Calculated properties

magnesium-doped wurtzite ZnS (41.7% of cation sites), zero external stress, single Zn₂₈Mg₂₀S₄₈ SQS cell, concerted ferroelectric switching via layered hexagonal geometry; LDA; switched charge density along c divided by two (Ps) 61.9 μC cm⁻²
gadolinium-doped wurtzite GaN (33.3% of cation sites), uniform switching path through layered-hexagonal, (0001) film, ε_biax = +3%, one quasirandom Ga₃₂Gd₁₆N₄₈ cell; LDA; switched charge density along c divided by two (Ps) 93.9 μC cm⁻²
wurtzite Al0.67Sc0.33N with Zn on 4.17% of the cation sites and O on 4.17% of the anion sites, stress-free, one quasi-random Al30Sc16Zn2N46O2 cell, uniform polarization reversal through the layered hexagonal structure; r²SCAN+rVV10; switched charge density along c divided by two (Ps) 105.2 μC cm⁻²; mean anion travel with respect to the cation sublattice 1.015 Å; effective charge per anion over the polarisation reversal path -2.98 e